Computed values

Compound, Space group, Case, Theory, Remark, Result
monoclinic ZrO2, -, "Se-on-O substitution (Se_O), charge -1, spin 1/2, on the O site with 3 Zr at a mean 2.09 Å, about C1 symmetry, nucleus: Zr with 7 O at 2.06 to 2.29 Å, 3.13 Å from the atom with the most spin", r2SCAN on HSE06 geometries, not checked against measurements, quadrupole coupling eQVzz/h of ⁹¹Zr -7.40 MHz
In-Zn-O in the amorphous phase (In:Zn at. ratio 1:3), -, "O atom (neighbours Zn at 1.92 Å (which has 3 O), Zn at 1.98 Å (4 O), In at 2.15 Å (6 O); 2.23 Å from the defect) at an O vacancy with one H 3.9 Å away (charge -1; as H on metal; the missing O was bonded to 1 In and 3 Zn; the metals nearest to the vacant site are Zn at 1.5 Å, Zn at 1.7 Å, Zn at 1.8 Å, Zn at 2.6 Å and Zn at 2.9 Å)", r2SCAN, "not checked against measurements; a learned potential made the glass; metals trap two of the electrons, and in HSE06 such forms are almost never as stable as charge +1; without the cell's charged background, about 0.2 eV higher per unit of positive charge; with the core hole its sign may differ", initial-state O 1s binding-energy shift (relative to its element's mean in the defect-free film) -0.47 eV; initial-state O 1s binding-energy shift (relative to the same atom without the defect) -1.08 eV
"In-Ga-Zn oxide (amorphous, 1:3:6 metal atomic ratio)", -, "Zn atom (bonded to 4 O; 3.87 Å from the defect) at an O vacancy (charge +2; the missing O was bonded to 1 Ga and 3 Zn; nearest metals Zn at 2.3 Å, Zn at 2.5 Å, Zn at 2.6 Å, Ga at 2.8 Å and Zn at 3.2 Å)", r2SCAN, such values missed their lab check; a learned potential made the glass; includes a lasting rearrangement of the glass, quadrupole coupling C_Q of ⁶⁷Zn -18.8 MHz; field-gradient asymmetry η 0.88
"In-Ga-Zn oxide (amorphous, 3:2:1 metal atomic ratio)", -, "O atom (neighbours Ga at 1.79 Å (which has 4 O), Zn at 1.99 Å (5 O), In at 2.17 Å (6 O); 3.92 Å from the defect) at an O vacancy (charge 0; the missing O was bonded to 2 In, 1 Ga and 1 Zn; nearest metals In at 1.7 Å, Ga at 1.8 Å, Zn at 2.2 Å, In at 2.4 Å and In at 3.4 Å)", LAK ΔSCF on r2SCAN geometries, not checked against measurements; a learned potential made the glass, core-level O 1s binding-energy shift (relative to its element's mean in the defect-free film) -0.34 eV
α-cristobalite SiO2(101) slab bearing 4.9 single silanols (≡Si-OH) per square nanometer of surface, -, "band of the Si-H stretch of SiH bonded to two N and O (one mode per cell) at the reacting site after the step Hf-O-H* + SiH(NMe2)3 → Hf-O-SiH(NMe2)2* + HNMe2 (earlier: HfCl4 binds at O-H and loses Cl as HCl, then H2O replaces the grafted group's Cl with OH, releasing HCl (three times)), cell area 1.6 nm²", r2SCAN+rVV10, the product may have lower forms, mean length of the stretching bonds 1.480 Å; Cartesian force constant between the bond's two atoms (along the bond) 16.4 eV/Å²
"dimerized Si(100) (2×1) with a monolayer of Cl, one on each dimer atom", -, "C atom (in CH3; bonded to 3 H, and to Si of the surface) of reacted AlMeCl2 (split into AlCl3 (with Cl from the slab, with no bond to the surface) and CH3 (on Si)), θ = 0.85 nm⁻²", HSE06 ΔSCF on r2SCAN+rVV10 geometries, "its lab check passed, but had no case like this; other products may be lower", "core-level C 1s binding energy (from the vacuum level of the adsorbate-free surface, calibrated to one measured line) 289.70 eV"
m-HfO2, -, "missing O atom paired with a Sr-on-Hf substitution (v_O–Sr_Hf), O site with 3 Hf ligands, mean bond length 2.08 Å, net spin moment 1 μB when the charge is +1 and 0 μB when it is 0", DD-r2SCAN, one charge is never the lowest (negative U); from an extrapolated curve; such values missed their lab check, "relaxation energy (charge +1, from the geometry of charge 0) 1.16 eV; Huang Rhys factor (charge +1, from the geometry of charge 0) 33"
decomposition of CH2C* into CHC* and H* over the Mo/Si-terminated (110) facet of MoSi2 in its tetragonal phase, -, -, rev-vdW-DF2, not checked against measurements, reaction energy (each species adsorbed separately) 0.93 eV
N on O's site with added H near the interface of amorphous HfO2 on amorphous In3GaZn2O8, -, 0.5 Å into the amorphous In3GaZn2O8 from interface 1, HSE06, one site in one model; a metastable level; the passivant doesn't stay bonded at the defect; includes a wider rearrangement of the stack; this method missed its lab check, transition level above valence band of amorphous In3GaZn2O8 (+3/+2) 1.25 eV; transition level above valence band of amorphous In3GaZn2O8 (+2/+1) 1.23 eV
Mo, Im-3m, "I migration by the interstitial mechanism, under 1 bar each of HI and H2, as if the solution stayed dilute and no compound formed", r2SCAN+rVV10 + harmonic transition-state theory on rescaled r2SCAN geometries and vibrations, "not checked against measurements; the small cell strains the interstitial, raising its energy; the small cell strains the saddle, raising its energy", log10 of the permeability in atoms/(m s) (100 °C) -140.5; log10 of the permeability in atoms/(m s) (400 °C) -70.7; log10 of the permeability in atoms/(m s) (800 °C) -38.3
adsorbate-free Y2O3(111) in the bixbyite structure, -, "C atom (in C5H7O2; bonded to O and 2 C; one of 2 alike) of reacted acetylacetone (enol) (split into C5H7O2 (on Y) and H (on O)), θ = 0.52 nm⁻²", r2SCAN+rVV10, other products may be lower, bond length C-O 1.28 Å; shortest bond length C-C 1.40 Å; longest bond length C-C 1.51 Å; height above the adsorbate-free surface's top heavy atom 1.5 Å
fully strained Al0.25Ga0.75N on (0001) GaN, -, N atom (bonded to 4 Ga at 1.93 to 1.97 Å; 4.2 Å from the defect's centre; 1.6 Å into the GaN from the interface at the Ga face (0001) of GaN) at an N vacancy with added H (charge 0; 0.9 Å into the GaN from the interface at the Ga face (0001) of GaN) in a stack, r2SCAN ΔSCF on HSE06 geometries, atoms' shifts narrowly missed their lab check; one small model of the interface; the alloy is an ordered stand-in, core-level N 1s binding-energy shift (relative to the same atom without the defect) -0.24 eV
GaSb (F-43m) with O on 1.56% of the Sb sites (2.7×10²⁰ cm⁻³), -, "periodic array of neutral dopants, at the undoped r2SCAN+rVV10 lattice, site symmetry 3m, no spin-orbit coupling", LAK on r2SCAN geometries, "not checked against measurements; another form is close in energy, and other methods may prefer it; the conduction band edge is ill-defined", shift on doping of the fourth-lowest level into which the conduction band edge splits 0.318 eV; spectral weight of the fourth-lowest level into which the conduction band edge splits 12 %
"tetragonal SrTiO3(001) surface with SrO termination, bare to begin with, plus 5.0 adsorbed HCl per nm²", -, 1.21 nm² surface cell, HSE06//r2SCAN+rVV10, "a rebuilt layer, which a real surface needn't reach", shift of the vacuum level from the unmodified surface (against the potential deep in the slab) 2.67 eV
reaction Ni(PF3)* → Ni* + PF3* on Ni-terminated δ-Ni2Si(100) (axes b < a < c) precovered with 1.9 PF3 per nm², -, surface cell area 1.05 nm², r2SCAN+rVV10//rev-vdW-DF2, the same calculation in rev-vdW-DF2 missed its lab check on clean surfaces' barriers; the clean surface's value is doubtful, "energy of the transition state less that on the clean surface, both relative to the gas 0.15 eV"
GaP, -, "O-on-P substitution paired with an O-on-P substitution (O_P–O_P), charge -2, atom: O with 3 Ga at 1.94 to 1.99 Å, part of the defect", HSE06 ΔSCF on r2SCAN geometries, such values missed their lab check; one k-point can split like atoms by about 0.3 eV, core-level O 1s binding-energy shift (relative to O on P's site at charge +1) -1.01 eV
Si–O bond cleavage in Si(OSiH3)(OH)F-OSiH3 (SiO2 cluster model) by HF2⁻ and NH4⁺ in aqueous solution, -, "explicit solvation by 3 extra waters, 1 molar etchant in preassociated form, associative channel", r2SCAN-D4/SMD//B3LYP-D4, "this method missed its lab check; in ωB97M-V/SMD it lies below a neighboring minimum, so is no barrier from that side; the vibrations don't confirm a saddle", "Gibbs energy of the second transition state relative to the separated reactants (H transfer, 25 °C) 23.9 kJ/mol"
HfSiO4, I41/amd, "La on Hf's site next to interstitial H, charge 0, atom: Si with 4 O at 1.58 to 1.70 Å, 2.2 Å from the defect", r2SCAN, -, Bader charge of Si (ground state) 3.19 e; change in the Bader charge of Si (from the perfect crystal) 0.00 e
WSe2 (monolayer), -, "one impact of a neutral 25 eV H atom, impacting along the normal, in-plane distances 0.51 Å from the uppermost Se and 1.48 Å from W 1.7 Å below the top, at 0 K, when the force on the projectile peaks", HSE06 on r2SCAN geometries, "not checked against measurements; the pseudopotentials make the closest collision's repulsion too low; one trajectory, not a mean", potential energy (relative to the slab at rest and the projectile far away) 23.59 eV
an As vacancy near the interface of pseudomorphic In0.5Al0.5As on In0.5Ga0.5As(001), -, "9.5 Å into the In0.5Ga0.5As from interface 2, at a site bonded to 2 Ga + 2 In", HSE06, one site in one model; one charge is only metastable; this method missed its lab check, vertical level above valence band of In0.5Ga0.5As (charge +1 to 0) 1.21 eV; relaxation energy after the vertical transition (charge +1 to 0) 0.43 eV; vertical level above valence band of In0.5Ga0.5As (charge 0 to +1) 0.37 eV; relaxation energy after the vertical transition (charge 0 to +1) 0.41 eV; mass-weighted displacement ΔQ between the charge states (+1/0) 6.0 amu^½ Å
In-Zn-O in the amorphous phase (In:Zn at. ratio 1:1), -, "Zn atom (bonded to 4 O; 2.08 Å from the defect) at an O vacancy (charge 0; the missing O was bonded to 2 In and 2 Zn; nearest metals In at 1.7 Å, In at 2.0 Å, Zn at 2.1 Å, Zn at 2.5 Å and In at 3.6 Å)", r2SCAN, not checked against measurements; a learned potential made the glass; with the core hole its sign may differ, initial-state Zn 1s binding-energy shift (relative to its element's mean in the defect-free film) 0.73 eV; initial-state Zn 1s binding-energy shift (relative to the same atom without the defect) 0.70 eV
InGaZnO4:W (R3m) at a doping concentration of 4.9×10²⁰ cm⁻³ (4% of In replaced), -, "layered crystal, Ga and Zn never sharing a layer, neutral dopant supercell, cell not relaxed after doping (undoped r2SCAN lattice), 3m site, no spin-orbit", LAK on r2SCAN geometries, "not checked against measurements; dopant states pin the Fermi level, so the carrier count is an estimate", Fermi level above the conduction band edge (undoped host with as many electrons in rigid bands) 0.588 eV; density of states at the Fermi level (undoped host with as many electrons in rigid bands) 9.2e+20 per eV per cm³
"OH-containing amorphous SiO2 (OH/Si molar ratio 1/6, cell composition Si36O75H6)", -, "reaction Si-OH + H2S → Si-SH + H2O of one molecule with one Si-OH bond, at one Si–O–H site with a 118° angle, chosen for a low-energy product, scissile bond 1.62 Å, 4 O on the attacked Si, 1 H and 1 Si on the leaving O", rev-vdW-DF2 on r2SCAN+rVV10 geometries, "barely checked against measurements; the glass is a bond-switching model; probably about 0.2 eV too low, to judge by coupled cluster on molecules", transition-state energy (relative to the free gas and the empty glass) 1.36 eV; activation barrier (from the molecule's lowest state beside the bond) 2.01 eV
"In-Ga-Zn oxide (amorphous, 1:3:2 metal atomic ratio)", -, "O atom (bonded to 1 In, 1 Ga and 1 Zn at 1.81 to 2.16 Å), defect-free, melt-quenched sample 6", r2SCAN, such values missed their lab check; a learned potential made the glass, quadrupole coupling C_Q of ¹⁷O 5.21 MHz; field-gradient asymmetry η 0.37
an adlayer of N(CH3)2 on Al/Ru-terminated RuAl(110), -, 1.01 nm² cell, optB88-vdW//rev-vdW-DF2, "not checked against measurements; at best metastable in rev-vdW-DF2; a forced packing, past saturation", "mean formation energy per adsorbate (7.9 per nm², against CH4(g), NH3(g) and H2(g)) 3.55 eV"
clean Si(001)-2×1 covered by a two-atomic-layer Ge overlayer, -, "reaction SiH4(g) → SiH3* + H* (dissociative adsorption) at the two atoms of one dimer (bare Ge and bare Ge), 2.36 nm² surface cell", transition-state theory on rev-vdW-DF2//r2SCAN+rVV10, r2SCAN+rVV10 missed its lab check on barriers, "log10 of the rate constant of crossing the barrier in s⁻¹ (from the adsorbed state, 800 °C) 8.2"
InP, -, "Be-on-In substitution (Be_In), ground-state configuration in each charge state", HSE06, -, "change in formation energy at a hydrostatic volume change of -1.5% (charge -1, Fermi level at the valence band top) -171 meV; change in formation energy at a hydrostatic volume change of +1.5% (charge -1, Fermi level at the valence band top) 161 meV; change in formation energy at -2% biaxial strain in the (001) plane (charge -1, Fermi level at the valence band top) -284 meV; change in formation energy at +2% biaxial strain in the (001) plane (charge -1, Fermi level at the valence band top) 74 meV; change in formation energy at -1% strain under uniaxial stress along [110] (charge -1, Fermi level at the valence band top) -103 meV; change in formation energy at +1% strain under uniaxial stress along [110] (charge -1, Fermi level at the valence band top) 18 meV"
slab of hexagonal wurtzite Al0.67Sc0.33N(0001) in contact on both sides with the (0001) surface of short-circuited ruthenium electrodes, -, "8 cation planes thick, ordered alloy with zigzag chains of the rarer cation, hcp Ru strained to fit the film, abrupt single-domain model, with 1 N added for each outermost cation at its top interface, polarized away from the top interface", PBEsol on r2SCAN+rVV10 geometries, the same calculation in HSE06 missed its lab check, electron barrier (interface that the polarization points away from) 2.07 eV; electron barrier (interface that the polarization points toward) 1.29 eV; hole barrier (interface that the polarization points away from) 0.54 eV; hole barrier (interface that the polarization points toward) 1.32 eV
wurtzite Zn0.67Mg0.33O with 8.33% of the anions replaced by S, -, "single-domain, fully relaxed Zn32Mg16O44S4 supercell, one special quasi-random structure", r2SCAN+rVV10, this method missed its lab check, "piezoelectric constant d33 13.9 pm/V; piezoelectric constant d31 -6.5 pm/V; piezoelectric constant d15 -11.3 pm/V; piezoelectric constant d33,f of a clamped film (along c) 7.13 pm/V"
O-deficient site (V_O) with added H close to the a-HfO2/a-Al2O3 interface, -, "0.1 Å deep in a-Al2O3, measured from interface 1", TASK, one site in one model; the glass itself may hold the carrier; the same calculation in HSE06 missed its lab check, transition level above valence band of amorphous HfO2 (+1/-1) 4.66 eV
non-crystalline Ga2O3, -, "O atom (neighbours Ga at 1.84 Å (which has 4 O), Ga at 1.89 Å (4 O), Ga at 1.93 Å (4 O)), quenched structure 7, no defects, broadening of 1 eV, energy axis shifted so the ZnO peak matches experiment", r2SCAN with half a core hole, not checked against measurements; a learned potential made the glass, peak cross-section of the O K-edge absorption (1st of 3 peaks) 0.87 Mb; peak cross-section of the O K-edge absorption (2nd of 3 peaks) 1.33 Mb; peak cross-section of the O K-edge absorption (3rd of 3 peaks) 0.54 Mb
TiN, No. 225, "In-on-N substitution (In_N), Δμi ≤ 0 and vacancy E_f ≥ 0 as the only bounds on the rich limits, no limits from other compounds", r2SCAN, not checked against measurements, "solution energy (Ti-rich, In from bulk In) 8.69 eV; solution energy (N-rich, In from bulk In) 10.90 eV"